Calculated properties

## amorphous ternary oxide containing indium and gallium in a mole ratio of 1 to 5, O atom (bonded to 3 Ga; 2.55 Å from the defect) at interstitial H (charge -1; as H on metal; nearest metals Ga at 1.6 Å, Ga at 1.7 Å, Ga at 2.7 Å, Ga at 3.1 Å and Ga at 3.1 Å)
r2SCAN meta-GGA results
remark: not checked against measurements; a learned potential made the glass; usually not the lowest form at this charge; without the cell's charged background, about 0.2 eV higher per unit of positive charge; with the core hole its sign may differ
initial-state O 1s binding-energy shift (relative to its element's mean in the defect-free film): -0.39 eV
initial-state O 1s binding-energy shift (relative to the same atom without the defect): -0.26 eV

## cubic RuAl (Pm-3m, cubic), atomic N adsorbate on the (110)-oriented surface, unreconstructed vicinal (5 4 -1) surface, steps along [1-11], 10.9 Å terraces, one N per 10.3 Å of step, N at the step bonded to 1 terrace, 1 step-edge and 1 step-foot Ru and 1 step-foot Al
DFT (PBEsol) results
height above the unrelaxed step edge: -0.89 Å
offset from the unrelaxed step edge towards the lower terrace: 1.94 Å
shortest N-Ru distance: 1.95 Å

## surface reaction SiH₄_ads → SiH₃_ads + H_ads on Ru(10-15) with 8.9 × 10¹⁴ cm⁻² of preadsorbed O, slab cell with a surface area of 1.35 nm²
rev-vdW-DF2 results
remark: the layer rearranges into a higher form than its reference, and a lower one may exist; the search may have missed a lower arrangement of the layer; the saddle is mainly another motion than the bond's breaking
Si-H distance in the transition state (breaking bond): 1.55 Å
magnitude of the transition state's imaginary frequency (rigid slab): 62 cm-1
net Bader charge on the adsorbate in the transition state: 0.17 e
zero-point correction to the forward barrier: 0.04 eV

## 2H-AlN, nearest-neighbor Sc_Al–Hᵢ pair, charge 0, spin 1/2, about Cs symmetry, nucleus: Al with 4 N at 1.87 to 1.89 Å, 3.98 Å from the atom with the most spin
HSE06 hybrid DFT results
remark: this charge is never the stable one; the isotropic part lacks core polarization
isotropic ²⁷Al hyperfine coupling a: 24.8 MHz
axial ²⁷Al hyperfine coupling b (A∥ = a + 2b): 2.57 MHz

## breaking of the silicon–silicon bond in SiH₃-SiH₃ (a molecular model of silicon) by the OH⁻ ion in water, no further explicit solvent waters, etchant at 1 M, associative pathway
ωB97M-V/SMD//B3LYP-D4 results
remark: this method missed its lab check; the vibrations don't confirm a saddle; with so few waters the barrier may be far off
Gibbs energy barrier at 25 °C (largest rise from the reactants or any minimum reached first): 27.8 kJ/mol
log10 of the Eyring rate per bond in s⁻¹ (25 °C, 1 mol/L of etchant): 7.9
log10 of the second-order Eyring rate constant per bond in L mol⁻¹ s⁻¹ (25 °C, dilute limit): 7.9

## pre-reaction complex of the gas-phase protolysis MoO(NH₂)₂Cl₂ + NH₃ → MoO(NH₂)₃Cl + HCl, spin multiplicity 1
r2SCAN-D4//ωB97X-D3(BJ) results
remark: not checked against measurements
enthalpy at 298 K relative to the separated reactants: -62.1 kJ/mol

## amorphous ternary oxide containing indium and gallium in a mole ratio of 3 to 1, O atom (bonded to 3 In; 2.71 Å from the defect) at an O vacancy (charge 0; the missing O was bonded to 4 In; nearest metals In at 1.7 Å, In at 2.2 Å, In at 2.4 Å, In at 2.8 Å and In at 3.3 Å)
HSE06 on r2SCAN geometries results
remark: such values missed their lab check; a learned potential made the glass; it may ionize in a larger cell
quadrupole coupling C_Q of ¹⁷O: 5.15 MHz

## Ga adatom on free-standing 1L 1H-MoTe₂ with one V_Mo point defect
HSE06+rVV10 on r2SCAN+rVV10 geometries results
remark: not checked against measurements; the highest hop lies on one face, not in the crossing; assumes that the spin changes freely; leaving the opening costs more
barrier to pass through the sheet from its deepest site: 2.27 eV

## cleavage of the Si–N bond in the silicon nitride model cluster Si(NH₂)F₂-NHSiH₃ by aqueous OH⁻ in the presence of N(CH₃)₄⁺, 3 extra explicit H2O, [preassociated etchant] = 1 M, associative mechanism
PBE0-D3(BJ)/SMD//B3LYP-D4 results
remark: this method missed its lab check; the vibrations don't confirm a saddle
Gibbs energy of the first transition state relative to the separated reactants (Si-O forms and H transfer, 25 °C): 39.9 kJ/mol

## amorphous phase of LaAlO₃, reaction La-O + CH3OH → La-OCH3 + H-O of one molecule with one La-O bond, single typical site, bond length 2.68 Å, first shell of target La: 6 O, of leaving O: 1 Al and 3 La, angles to the bond at O: 92°, 100°, 141°
r2SCAN on r2SCAN+rVV10 geometries results
remark: not checked against measurements; a learned potential made the glass; other bonds change too; the search is unsure in glasses with a metal
energy of the molecule beside the bond before it reacts (relative to the free gas and the empty glass): 2.30 eV

## (100) HfF₄ surface, ligand transfer F* + WCl6 → Cl* + WFCl5, which hands Cl to a top Hf atom (originally bonded to 6 F), 1.52 nm² slab cell
r2SCAN+rVV10 results
Cl-Hf distance at the transition state (a bond that the reaction forms): 2.53 Å
W-F distance at the transition state (a bond that the reaction forms): 2.59 Å
W-Cl distance at the transition state (a bond that the reaction breaks): 2.83 Å
F-Hf distance at the transition state (a bond that the reaction breaks): 1.95 Å
lower bound on the transition state's imaginary frequency: 52 cm-1

## subsurface P_i in Nb(110), 1.6 P atoms/nm², lowest-energy site 2.15–4.3 Å below the surface
r2SCAN+rVV10 on rescaled rev-vdW-DF2 geometries results
remark: the same calculation in rev-vdW-DF2 missed its lab check on pure metals
absorption energy (P taken from gaseous PH3 minus 3/2 H2, negative if exothermic): -0.38 eV
energy relative to P on the surface: 1.97 eV

## outward migration of fluorine at Rh(111), the most weakly bound atom of an adsorbed layer of 5.3 F atoms/nm² (3 per cell), with the others left on the surface, from its most stable site 2.15 to 4.3 Å deep to that on the surface
r2SCAN+rVV10 on rescaled rev-vdW-DF2 geometries results
remark: not checked against measurements; the slab may have a lower magnetic state; a host atom moved far off its site; metastable, as a structure with a displaced host atom lies lower; a lower route may have been missed
overall barrier (without zero-point energy): 1.10 eV

## ordered Hf₀.₅Zr₀.₅O₂ (Pc, monoclinic), nearest-neighbor C_O–Y_Hf pair, polar orthorhombic phase, Hf and Zr in alternate (001) planes, charge +1, on the O site with 2 Zr at 2.04 to 2.16 Å and 1 Hf at 2.13 Å, atom: Y with 7 O at 2.15 to 3.00 Å, part of the defect
r2SCAN meta-GGA results
Bader charge of Y (ground state): 2.23 e

## gas-phase reaction Hf(CH3O)3Cp + cyclo[CH2SiH2CH2SiH2] → Hf(CH2SiH2CH2SiH2OCH3)(CH3O)2Cp, second reactant: a molecular model of a carbosilane ring of two Si; surface modeled: a low-k organosilicate
ωB97M-V//ωB97X-D3(BJ) results
remark: not checked against measurements; the new group bends back onto the metal, which a surface may not allow; the bond is only partly broken in the product
Gibbs energy of reaction at 100 °C and 1 bar: 21.2 kJ/mol

## zircon-type ZrSiO₄, Moᵢ defect, at the global minimum of its migration energy profile
HSE06 hybrid DFT results
remark: not checked against measurements
relaxation volume (charge +2, Fermi level at the valence band top): 12.7 Å³
relaxation volume (charge +2, Fermi level at the conduction band bottom): 21.5 Å³